{"compound": "Ti₂AlN", "space_group": "P6₃/mmc, #194", "system": "MAX-phase structure, in tension along [10-10], other stresses relaxed", "method": "r2SCAN", "separation of the titanium–nitrogen neighbours most extended by the load at 0% applied tensile strain [angstrom]": 2.076, "separation of the titanium–nitrogen neighbours most extended by the load at 1% applied tensile strain [angstrom]": 2.087, "separation of the titanium–nitrogen neighbours most extended by the load at 2.5% applied tensile strain [angstrom]": 2.104, "separation of the titanium–nitrogen neighbours most extended by the load at 5% applied tensile strain [angstrom]": 2.136, "separation of the titanium–nitrogen neighbours most extended by the load at 7.5% applied tensile strain [angstrom]": 2.174, "separation of the titanium–nitrogen neighbours most extended by the load at 10% applied tensile strain [angstrom]": 2.213}